First-principles data

Ni/Si-terminated NiSi(111) with adsorbed NiF2 was studied in rev-vdW-DF2 (remark: some starts fell apart, so it may be short-lived), where its shortest Ni–Si bond length between adsorbate and surface equals 2.12 Å, its minimum Ni(ads)-Ni(surf) bond distance equals 2.52 Å, its shortest F–Si bond length between adsorbate and surface equals 1.69 Å and its longest Ni-F bond length in the adsorbate equals 2.21 Å.